Calculated properties

Q: What does r2SCAN meta-GGA give for SrNiAs in I41md?
A: The Im ε_inter at ħω = 3 eV is 4.1 and the Im ε_inter at ħω = 5 eV is 6.0.

Q: What does r2SCAN meta-GGA give for CaPd2Au in P4/mmm?
A: The Im ε_inter at ħω = 0.5 eV is 0.08, the Im ε_inter at ħω = 0.75 eV is 4.5, the Im ε_inter at ħω = 1 eV is 7.1, the Im ε_inter at ħω = 1.25 eV is 14, the Im ε_inter at ħω = 1.5 eV is 19 and the Im ε_inter at ħω = 2 eV is 19.

Q: What does r2SCAN meta-GGA give for PdAuSb in I4mm?
A: The Im ε_inter at ħω = 3 eV is 14 and the Im ε_inter at ħω = 5 eV is 7.5.

Q: What does r2SCAN+rVV10 give for YSnOSe2 in P4/nmm?
A: The Im ε_inter at ħω = 3 eV is 7.1 and the Im ε_inter at ħω = 5 eV is 8.6.

Q: What does r2SCAN meta-GGA give for ZrCo2Zn in P4/mmm?
A: The Im ε_inter at ħω = 3 eV is 20 and the Im ε_inter at ħω = 5 eV is 9.8.

Q: What does r2SCAN+rVV10 give for BaTe3 in Pmma?
A: The Im ε_inter at ħω = 3 eV is 6.2 and the Im ε_inter at ħω = 5 eV is 7.0.

Task: estimate the r2SCAN meta-GGA result for Zn5Ga6Al in C2/m.
Answer: Im ε_inter at ħω = 0.5 eV 59, Im ε_inter at ħω = 0.75 eV 38, Im ε_inter at ħω = 1 eV 29, Im ε_inter at ħω = 1.25 eV 34, Im ε_inter at ħω = 1.5 eV 36 and Im ε_inter at ħω = 2 eV 28

Q: What does r2SCAN meta-GGA give for Mg2Ag3Zn3 in Pmmm?
A: The Im ε_inter at ħω = 3 eV is 8.6 and the Im ε_inter at ħω = 5 eV is 2.2.

Q: What does r2SCAN meta-GGA give for SrLa2Ir in R-3m?
A: The Im ε_inter at ħω = 3 eV is 6.8 and the Im ε_inter at ħω = 5 eV is 5.1.

Task: estimate the r2SCAN meta-GGA result for Ba2NiRuGa6 in R-3m.
Answer: Im ε_inter at ħω = 0.5 eV 57, Im ε_inter at ħω = 0.75 eV 44, Im ε_inter at ħω = 1 eV 36, Im ε_inter at ħω = 1.25 eV 28, Im ε_inter at ħω = 1.5 eV 22 and Im ε_inter at ħω = 2 eV 17

Task: estimate the r2SCAN meta-GGA result for Ti3Al2 in R-3m.
Answer: Im ε_inter at ħω = 0.5 eV 30, Im ε_inter at ħω = 0.75 eV 27, Im ε_inter at ħω = 1 eV 28, Im ε_inter at ħω = 1.25 eV 29, Im ε_inter at ħω = 1.5 eV 27 and Im ε_inter at ħω = 2 eV 21

Task: estimate the r2SCAN meta-GGA result for NiPtCu6 in P4/mmm.
Answer: Im ε_inter at ħω = 3 eV 9.6 and Im ε_inter at ħω = 5 eV 5.2

Task: estimate the r2SCAN meta-GGA result for BaRhGa2 in Cmcm.
Answer: Im ε_inter at ħω = 0.5 eV 48, Im ε_inter at ħω = 0.75 eV 50, Im ε_inter at ħω = 1 eV 38, Im ε_inter at ħω = 1.25 eV 26, Im ε_inter at ħω = 1.5 eV 18 and Im ε_inter at ħω = 2 eV 9.5

Task: estimate the r2SCAN meta-GGA result for FeRhCu2 in I-4m2.
Answer: Im ε_inter at ħω = 3 eV 15 and Im ε_inter at ħω = 5 eV 5.7

Task: estimate the r2SCAN meta-GGA result for L12 Zr3In.
Answer: Im ε_inter at ħω = 3 eV 15 and Im ε_inter at ħω = 5 eV 5.0

Task: estimate the r2SCAN meta-GGA result for Cr2Ni9Rh in P4/mmm.
Answer: Im ε_inter at ħω = 0.5 eV 102, Im ε_inter at ħω = 0.75 eV 70, Im ε_inter at ħω = 1 eV 62, Im ε_inter at ħω = 1.25 eV 49, Im ε_inter at ħω = 1.5 eV 37 and Im ε_inter at ħω = 2 eV 24

Task: estimate the r2SCAN+rVV10 result for InGa2Te4 in I-42m.
Answer: Im ε_inter at ħω = 3 eV 9.4 and Im ε_inter at ħω = 5 eV 11

Q: What does r2SCAN meta-GGA give for LaRhSi in P4/nmm?
A: The Im ε_inter at ħω = 3 eV is 17 and the Im ε_inter at ħω = 5 eV is 8.2.

Task: estimate the r2SCAN meta-GGA result for Sc5Cu2Sb in I4/mcm.
Answer: Im ε_inter at ħω = 3 eV 9.0 and Im ε_inter at ħω = 5 eV 7.0

Q: What does r2SCAN meta-GGA give for Hf2ZrTi3N6 in C2/m?
A: The Im ε_inter at ħω = 3 eV is 2.1 and the Im ε_inter at ħω = 5 eV is 4.9.

Task: estimate the r2SCAN meta-GGA result for Hf2MoAl in P4/mmm.
Answer: Im ε_inter at ħω = 3 eV 26 and Im ε_inter at ħω = 5 eV 7.7

Q: What does r2SCAN meta-GGA give for Pd5AgGe2 in Immm?
A: The Im ε_inter at ħω = 0.5 eV is 74, the Im ε_inter at ħω = 0.75 eV is 49, the Im ε_inter at ħω = 1 eV is 39, the Im ε_inter at ħω = 1.25 eV is 29, the Im ε_inter at ħω = 1.5 eV is 22 and the Im ε_inter at ħω = 2 eV is 17.

Q: What does r2SCAN meta-GGA give for Y2Ni4Al5 in Fmmm?
A: The Im ε_inter at ħω = 3 eV is 15 and the Im ε_inter at ħω = 5 eV is 7.6.

Task: estimate the r2SCAN meta-GGA result for Sr2RhPd4Sn3 in P-4m2.
Answer: Im ε_inter at ħω = 3 eV 7.3 and Im ε_inter at ħω = 5 eV 5.1